Computed values

the reaction SiCl4* → SiCl3* + Cl* on Si-terminated Mo3Si(110) precovered with 7.4 Br per nm², 1.35 nm² cell by optB88-vdW//rev-vdW-DF2 (remark: the same calculation in rev-vdW-DF2 missed its lab check on clean surfaces' barriers; the saddle has no imaginary mode on a rigid slab; the layer rearranges into a higher form than its reference, and a lower one may exist; a lower path may have been missed) → activation energy from the adsorbed reactant 2.56 eV, transition-state energy referenced to the vapour-phase reactant 2.08 eV
otherwise bare NiSi(010) slab (Pnma, with b the smallest lattice parameter) carrying 14.2 N adatoms per nm², A = 1.13 nm² per surface cell by r2SCAN+rVV10 (remark: a rebuilt layer, which a real surface needn't reach; the starting surface has a lower form) → mean net atomic charge (Bader) before modification, surface Ni that gains 1 added N neighbors -0.39 e, average Bader charge on surface Ni atoms with 1 added N, after surface modification -0.31 e, starting mean length of the surviving Ni–Si back bonds at surface Ni to which 1 added N will be bonded 2.362 Å, final mean length of surviving Ni–Si back bonds at surface Ni coordinated by 1 added N 2.349 Å
the aqueous cleavage of the Hf-N bond of HfF3-NHHf(OH)3 (a cluster model of the oxidised surface of a nitride of Hf) by HF, 3 further explicit waters, etchant at 1 mol/L, a path on which the metal first binds the new group by ωB97M-V/C-PCM//B3LYP-D4 (remark: this method missed its lab check; the change with temperature is unreliable; the metal has fewer neighbors than in many solids, so may react far more easily than its film; the metal may hold too few waters; ωB97M-V's barriers on metals are below measured ones; forms with a further bridge, which can be much lower, were left out) → lg(k/s⁻¹) per bond from Eyring theory at 80 °C and c(etchant) = 1 mol/L 0.8
the second transition state in the aqueous cleavage of the Si-O bond of SiF3-OAl(OH)2(H2O) (a cluster model of a silicate of Al) by HF2⁻, 3 further explicit waters, etchant at 1 mol/L, associative path; at this point: 2 H transfers by B3LYP-D4/C-PCM → Si–O distance to the leaving group 1.682 Å, imaginary-mode frequency νi (magnitude) 242 cm-1
cubic Sc₂O₃ [Ia3̄, cubic], silver substituting for scandium (Ag_Sc), 8a site, CN = 6 (O), d_avg = 2.12 Å by DD-RSH-CAM → shortest Ag–O bond length, q = +2 2.00 Å, displacement of Ag from the lattice site in charge state +2 0.00 Å, shortest Ag–O bond length, q = +1 2.01 Å, displacement of Ag from the lattice site in charge state +1 0.00 Å, shortest Ag–O bond length, q = 0 2.17 Å, displacement of Ag from the lattice site in charge state 0 0.00 Å
single Sc atom on freestanding 1T-PtS₂ monolayer with one S vacancy in the top S layer by RPBE on r2SCAN+rVV10 geometries (remark: not checked against measurements; from below, a trap on the path costs more to leave) → through-layer migration barrier for an atom landing on the upper face, relative to its landing site 1.58 eV, energy barrier for penetration through the sheet from below, measured from the landing site 1.23 eV
BAs [F4̄3m, cubic], Cd_B at the B core of the 30° Shockley partial dislocation, Burgers vector 1/6⟨112⟩, line along ⟨110⟩, glide plane (111), core structure: glide set, with its core atoms paired along the line, one defect per 13.5 Å of line by HSE06 on r2SCAN geometries (remark: the same calculation in r2SCAN missed its lab check in Si; includes the potential of a charged line, which depends on the cell) → defect–dislocation interaction energy at defect charge q = -1, with attraction counted as positive 1.03 eV, defect–dislocation interaction energy at defect charge q = +1, with attraction counted as positive 1.77 eV
zinc-blende GaAs [F-43m], Pt on Ga's site, in its lowest form at each charge by DD-r2SCAN (remark: the spin is unsure) → lowest principal value of the defect elastic dipole, q = -1, Fermi energy at the valence-band maximum (expansion positive) -2.9 eV, elastic dipole P_mid (intermediate eigenvalue, positive for outward expansion of the crystal), charge -1, EF = VBM -2.2 eV, largest elastic dipole eigenvalue at charge -1, Fermi energy at the valence-band maximum (positive if the lattice expands) 4.9 eV
hexagonal wurtzite AlN with 2.08% anion-site As doping, no applied stress or strain, Al₄₈N₄₇As cell, mono-domain by r2SCAN+rVV10 → e33 (clamped-ion) -0.43 C/m², e33 (internal-strain contribution) 1.95 C/m², elastic stiffness coefficient C33, clamped-ion contribution 462 GPa
wurtzite InN [P6₃mc, hexagonal], potassium interstitial defect (Kᵢ) by r2SCAN with HSE06 band edges (remark: a lower state may be missing; this method missed its lab check) → upper limit of the stable charge-state range 1 e, minimum stable charge q_min 0.00 e
short-circuited IrO₂(100)/Hf₀.₅Zr₀.₅O₂(001)/IrO₂(100) capacitor with a polar Pca2_1 film and O-terminated electrodes, 8 cation planes thick, ordered alloy, rutile IrO2 strained to fit the film, abrupt single-domain model, polarization counted from cubic fluorite, with 1 O added for each outermost cation at its top interface, polarized toward the top interface by RPBE on r2SCAN+rVV10 geometries (remark: not checked against measurements; carriers spilled into the film in r2SCAN+rVV10, so barriers and fields reflect a pinned band edge, not the interface; the reference film became distorted at an interface) → Φn(top interface) − Φn(stoichiometric top interface) 3.09 eV
amorphous Al₂O₃ film on amorphous InGa₃Zn₂O₈, Al atom (bonded to 4 O at 1.76 to 1.88 Å and 1 N at 1.98 Å; bonded to the added N; 3.2 Å into the amorphous Al2O3 from the interface) at an O vacancy with added N (charge +5; 5.0 Å into the amorphous Al2O3 from the interface) in a stack by PBEsol ΔSCF on HSE06 geometries (remark: atoms' shifts narrowly missed their lab check; one small model of the interface; includes a wider rearrangement of the stack; atoms move off their sites; the frozen core made Al's shifts 12% off in test molecules) → Al 2p core-level shift (CLS) referenced to the same atom in the defect-free cell 0.94 eV, initial-state component of the Al 2p CLS vs. the same atom in the defect-free cell 1.03 eV, core-hole screening contribution to the Al 2p shift with respect to the same atom in the absence of the defect -0.09 eV
amorphous-phase CaMgSi₂O₆, reaction Ca-O + H2 → Ca-H + H-O of one molecule with one Ca-O bond, a single representative Ca–O bond, 2.47 Å, whose attacked Ca has 5 O nearest neighbours and whose leaving O has 1 Si, 2 Mg and 1 Ca at angles of 92°, 97° and 117° to it by transition-state theory on r2SCAN+rVV10 (remark: not checked against measurements; a learned potential made the glass; other bonds change too; may be several orders of magnitude too high; the search is unsure in glasses with a metal; rough, as the saddle's unstable mode wasn't resolved; includes a lasting rearrangement of the glass; no tunnelling or back reaction) → decadic logarithm of the rate in s⁻¹, normalised per bond, with the dissolved molecules in equilibrium with 1 bar of gas at 25 °C -41.4
Ga₂O₃ with an amorphous structure, O atom (bonded to 3 Ga at 1.84 to 2.00 Å) (the highest in coupling of 3 such), quenched sample no. 6, free of defects by r2SCAN with semicore states (remark: such values missed their lab check; a learned potential made the glass) → ¹⁷O quadrupole coupling constant (C_Q) 6.20 MHz
ZrC (zirconium carbide) [Fm3̄m, cubic], fluorine interstitial defect (Fᵢ), other low-energy position, F in place of a host C pushed off-site, F neighbors Zr ×6 and C ×1, F offset 0.21 Å from the nearest regular C lattice site by r2SCAN meta-GGA (remark: rough, from a coarse k-mesh) → relaxation volume 13.5 Å^3
pre-reactive complex of the gas-phase protonolysis reaction Nb(N(CH₃)₂)5 + N₂H₄ -> Nb(N(CH₃)₂)4(NH₂NH) + HN(CH₃)₂, singlet state by ωB97M-V//ωB97X-D3(BJ) (remark: not checked against measurements) → enthalpy relative to the separated reactants at 298 K -44.4 kJ/mol
CH₃CH(CH₂)CH₃ transfer from Al(CH₃CH(CH₂)CH₃)3F* to RuF₄* forming Al(CH₃CH(CH₂)CH₃)2F* and Ru(CH₃CH(CH₂)CH₃)F₄* on Al/Ru-terminated RuAl(110) by rev-vdW-DF2 (remark: this method puts whole depositions too far uphill) → surface reaction energy ΔE, each adsorbate in its own cell -0.62 eV
dissociation of adsorbed Al(CH₃)₃ to adsorbed Al(CH₃)₂ and CH₃ on the Mo(321) surface with N(CH₃)₂ preadsorbed at a coverage of 3.6 nm⁻², lateral cell area: 1.11 nm² by RPBE//rev-vdW-DF2 (remark: the layer rearranges into a higher form than its reference, and a lower one may exist; the clean surface's value is doubtful) → ETS(covered) − ETS(clean), both relative to the gas phase 3.04 eV
Al/P co-doped tetragonal Hf₀.₅Zr₀.₅O₂ (P42/nmc) with 6.25% Al and 6.25% P on the cation sites, zero stress, one Hf₁₄Zr₁₄Al₂P₂O₆₄ special quasirandom structure (SQS) by HSE06 on r2SCAN+rVV10 geometries (remark: not checked against measurements; the tetragonal cell is distorted, and is tetragonal only on average) → theoretical band gap (counting any defect levels) 5.8 eV
Cu [Fm3̄m, cubic], decohesion at a (111) layer of bismuth atoms substituting for copper, Bi areal density 6.03 nm⁻², i.e. 1 per 3 in-plane primitive cells, uncharged cell, interlayer spacing 2.06 Å at the cut by r2SCAN meta-GGA (remark: not checked against measurements; the guests by themselves already part the crystal) → rigid ΔW_sep per Bi atom (doped minus pure crystal) -2.18 eV, critical cleavage stress σc for rigid separation 6.38 GPa, peak traction change Δσ_max/σ_max,0 relative to the pure crystal -71.1 %
amorphous-phase Al₃O₃N, reaction Al-N + H2 → Al-H + H-N of one molecule with one Al-N bond, one 1.93 Å Al–N bond chosen for a low-energy product, attacked Al bonded to 2 O + 2 N, leaving N bonded to 4 Al, its other bonds at 100°, 107° and 107° to the reacting bond by r2SCAN+rVV10 (remark: this method missed its lab check on reaction energies; a learned potential made the glass; other bonds change too; the search is unsure in glasses with a metal) → ΔEr with respect to the isolated gas molecule and the empty glass host (exothermic if < 0) 0.02 eV
polar orthorhombic (Pca21) ZrO2 with Ge on 6.25% of the cation sites and Ti on 6.25% of the cation sites, stress-free, one quasi-random Zr28Ge2Ti2O64 cell, uniform polarization reversal with the polar and spacer layers swapping roles by r2SCAN+rVV10 (remark: the polar phase is strongly distorted) → V/N_cation at the transition state 33.73 Å^3, theoretical band gap (at the transition state) 3.5 eV
CH₃C(CH₃)CH₃* → CH₃C(CH₂)CH₃* + H* on Si-terminated tetragonal WSi₂(112) with 14.5 preadsorbed Si atoms/nm², lateral cell area: 1.24 nm² by harmonic transition-state theory on optB88-vdW//rev-vdW-DF2 (remark: the same calculation in rev-vdW-DF2 missed its lab check on clean surfaces' barriers; the surface itself rearranges; an adsorbed state may be short-lived; the layer rearranges into a lower form than its reference; the search may have missed a lower arrangement of the layer) → log10 of the reverse rate coefficient in s⁻¹ per surface site at 300 °C, for unit coverages of the reacting species -8.9
step Rh(1,3-CHD)* ⟶ Rh(cyclo[CH₂CHCHCHCHCH])* + H* on the (211) surface of Rh, chd: 1,3-cyclohexadiene by harmonic transition-state theory on RPBE//rev-vdW-DF2 (remark: an adsorbate's ring lies on the surface, and has nearly left its metal) → log10 of the reverse rate coefficient in s⁻¹ per surface site at 300 °C, for unit coverages of the reacting species 6.8
0.25 ML O(fcc)/Ir(111)-(2×2), C atom (bonded to 3 H and N; C-N 1.38 Å; one of 3 alike) of intact adsorbed Al(NMe2)3, at a coverage of 0.98/nm² by r2SCAN ΔSCF on r2SCAN+rVV10 geometries (remark: its lab check passed, but had no case like this) → BE(C 1s) relative to the Fermi edge with single-line experimental calibration 284.71 eV
amorphous oxide with a metal composition of In:Ga:Zn = 5:1:6, 17 O atoms (those within 4 Å of the defect) at an O vacancy with one H 2.5 Å away (charge -1; as H on metal; the missing O was bonded to 2 In and 2 Zn; the metals nearest to the vacant site are In at 1.6 Å, In at 1.9 Å, In at 2.5 Å, Zn at 2.5 Å and Zn at 2.8 Å) by r2SCAN meta-GGA (remark: not checked against measurements; a learned potential made the glass; it may ionize in a larger cell; metals trap two of the electrons, and in HSE06 such forms are almost never as stable as charge +1; includes a lasting rearrangement of the glass; without the cell's charged background, about 0.2 eV higher per unit of positive charge) → mean initial-state ΔEB(O 1s) relative to the same atoms with no defect -0.02 eV
BiSbTe₃ [P2/m, monoclinic], platinum substituting for bismuth (Pt_Bi), ordered phase of the alloy by G₀W₀@r2SCAN + r2SCAN+rVV10 relaxation energies (remark: an unsure finite-size correction; spin-orbit coupling matters here, and is left out; less sure for a partly filled d or f shell; a charge may not be stable; not converged with the cell's size; not checked against measurements) → E(+/0) - E_VBM 0.34 eV, E(0/-) - E_VBM 0.38 eV
amorphous oxide with a metal composition of In:Ga:Zn = 1:3:2, O atom (bonded to 2 Ga and 1 Zn at 1.82 to 1.98 Å), quenched sample no. 8, free of defects by r2SCAN with semicore states (remark: such values missed their lab check; a learned potential made the glass) → ¹⁷O quadrupole coupling constant (C_Q) 5.41 MHz
non-crystalline In-Ga oxide of metal composition In:Ga = 1:5, O atom (of a hydroxyl; neighbours Ga at 2.00 Å (which has 5 O), In at 2.17 Å (6 O), In at 2.43 Å (5 O); H at 0.981 Å; 0.98 Å from the defect) at an O vacancy holding two H (charge +2; as one H on metal and a hydroxyl; the missing O was bonded to 3 Ga; nearest metals Ga at 1.9 Å, Ga at 2.2 Å, Ga at 2.3 Å, In at 3.5 Å and Ga at 3.7 Å) by LAK on r2SCAN geometries (remark: such values missed their lab check; a learned potential made the glass) → ¹⁷O quadrupole coupling constant (C_Q) 5.24 MHz, ηQ 0.87
Mg/Ta-codoped ZrO₂ in the antipolar Pbca phase, 6.25 cation% Mg and 12.5 cation% Ta, zero stress, one Zr₂₆Ta₄Mg₂O₆₄ special quasirandom structure (SQS) by DFT (PBEsol) (remark: not checked against measurements) → minimum pseudocubic lattice parameter 4.996 Å, bpc (apc ≤ bpc ≤ cpc) 5.050 Å, longest cell edge in the pseudocubic setting 5.221 Å
the reaction ZrF2* → ZrF* + F* on Si-terminated ZrSi2(021) (axes c < a < b) by optB88-vdW//rev-vdW-DF2 (remark: the same calculation in rev-vdW-DF2 missed its lab check) → activation energy from the adsorbed reactant 0.82 eV
H-Si(100) surface (2×1, 1 H on each dimer atom), etch step F2(g) → F (on the site's neighbour Si) + F (on the site's neighbour Si), with the surface's Si-Si and Si-Si parted (the first reaction of F2 near the C-Si back bond of (*Si)2(*SiH)CH; C in place of the reacting Si atom), 1.18 nm² slab model by r2SCAN+rVV10 (remark: this method missed its lab check on barriers; another bond may react more easily; no saddle was found) → activation barrier with respect to the path's initial configuration 0.00 eV